Crystal  Symmetry  Case  experimental value  Method  Result
Mg3Cu6Al2Ga  C2/m, monoclinic  -  -  DFT (PBEsol)  crystallographic density D_x 5.809 g/cm3; ⟨d_NN⟩ 2.600 Å; lattice parameter a 8.615 Å; lattice parameter b 5.923 Å; length of lattice vector c 6.720 Å; conventional-cell β 105.5 deg
Zn4SiGeO8  F-43m, cubic  -  -  r2SCAN meta-GGA  crystallographic density D_x 5.826 g/cm3; ⟨d_NN⟩ 1.820 Å; lattice parameter a 8.237 Å; average bond length from Ge to its 4 closest atoms 1.774 Å; average bond length from Si to its 4 closest atoms 1.666 Å
BSe  P-3m1  -  -  r²SCAN+D3(BJ)  crystallographic density D_x 4.596 g/cm3; ⟨d_NN⟩ 1.885 Å; lattice parameter a 3.253 Å; length of lattice vector c 7.080 Å; average distance from the Se site to its 3 nearest neighbors 2.091 Å
CaCu2SiSe4  I-42m  -  -  r2SCAN meta-GGA  crystallographic density D_x 4.596 g/cm3; ⟨d_NN⟩ 2.397 Å; lattice parameter a 6.155 Å; length of lattice vector c 9.750 Å; average distance from the Se site to its 3 nearest neighbors 2.395 Å
CaPd2PSi  I4mm, tetragonal  -  -  r2SCAN meta-GGA  crystallographic density D_x 6.121 g/cm3; ⟨d_NN⟩ 2.491 Å; lattice parameter a 4.136 Å; length of lattice vector c 9.893 Å; average distance from the Si site to its 5 nearest neighbors 2.398 Å
HfMo3  P4/mmm, tetragonal  -  -  r2SCAN meta-GGA  crystallographic density D_x 11.62 g/cm3; ⟨d_NN⟩ 2.786 Å; lattice parameter a 4.549 Å; length of lattice vector c 3.219 Å; average distance from the Mo site to its 8 nearest neighbors 2.786 Å
HgPb2ZnTe4  C2/m, monoclinic  -  -  r2SCAN meta-GGA  crystallographic density D_x 8.143 g/cm3; ⟨d_NN⟩ 2.949 Å; lattice parameter a 14.68 Å; lattice parameter b 4.418 Å; length of lattice vector c 7.596 Å; conventional-cell β 99.66 deg
γ-CsSnBr3  -  -  -  HSE06 hybrid DFT  crystallographic density D_x 4.238 g/cm3; ⟨d_NN⟩ 3.047 Å; lattice parameter a 9.857 Å; lattice parameter b 4.564 Å; length of lattice vector c 17.11 Å; average distance from the Sn site to its 6 nearest neighbors 3.060 Å
LaY2NC2  P-3m1, trigonal  -  -  DFT (PBEsol)  crystallographic density D_x 5.940 g/cm3; ⟨d_NN⟩ 2.522 Å; lattice parameter a 3.568 Å; length of lattice vector c 8.994 Å; average distance from the Y site to its 6 nearest neighbors 2.507 Å
Ta3Sn  Pm-3n, cubic  (001)-plane biaxial strain: -3.6%  -  r2SCAN meta-GGA  crystallographic density D_x 15.50 g/cm3; ⟨d_NN⟩ 2.643 Å; shortest Sn nearest-neighbour distance 2.867 Å; maximum distance from Sn to its first-shell neighbors 2.992 Å; strain along the (001) plane normal 2.759 %
Zr2WGe2Si4  C222, orthorhombic  -  -  r2SCAN meta-GGA  crystallographic density D_x 7.247 g/cm3; ⟨d_NN⟩ 2.640 Å; lattice parameter a 4.898 Å; lattice parameter b 8.662 Å; length of lattice vector c 6.739 Å; average distance from the Zr site to its 14 nearest neighbors 2.949 Å
Mn2Co3Tl  Cmmm, orthorhombic  -  -  r2SCAN meta-GGA  crystallographic density D_x 10.05 g/cm3; ⟨d_NN⟩ 2.532 Å; lattice parameter a 4.177 Å; lattice parameter b 12.43 Å; length of lattice vector c 3.126 Å; average distance from the Tl site to its 14 nearest neighbors 2.802 Å
Hf2GaAl  Fm-3m, cubic  -  -  r2SCAN meta-GGA  crystallographic density D_x 10.18 g/cm3; ⟨d_NN⟩ 2.886 Å; lattice parameter a 6.664 Å; average distance from the Hf site to its 8 nearest neighbors 2.886 Å
Sn2Si3C3  Pm, monoclinic  -  -  r2SCAN meta-GGA  crystallographic density D_x 4.896 g/cm3; ⟨d_NN⟩ 1.969 Å; lattice parameter a 5.009 Å; lattice parameter b 3.137 Å; length of lattice vector c 7.746 Å; conventional-cell β 94.75 deg
Cs2RbKH4  P4/mmm, tetragonal  -  -  r2SCAN meta-GGA  crystallographic density D_x 2.800 g/cm3; ⟨d_NN⟩ 3.076 Å; lattice parameter a 6.152 Å; length of lattice vector c 6.179 Å; average bond length from Rb to its 6 closest atoms 3.081 Å; average bond length from Cs to its 6 closest atoms 3.081 Å
MnFeO3  R3  -  MnFeO3 (bixbyite, Ia-3): density 5.032 g/cm³ (X-ray)  DFT (PBEsol)  crystallographic density D_x 5.567 g/cm3; ⟨d_NN⟩ 1.921 Å; lattice parameter a 4.929 Å; length of lattice vector c 13.50 Å; average distance from the Mn site to its 6 nearest neighbors 1.955 Å